crystal & case & functional & remark & quadrupole coupling eQVzz/h of ⁶³Cu [MHz] \\
\hline
monoclinic HfO2 & strontium-copper pair (Sr_Hf–Cu_i), charge 0, spin 1/2, about C1 symmetry, nucleus: Cu with 4 O at 1.90 to 1.93 Å and 2 Hf at 2.55 Å, part of the defect and with the most spin & PBEsol on HSE06 geometries & not checked against measurements & -11.7 \\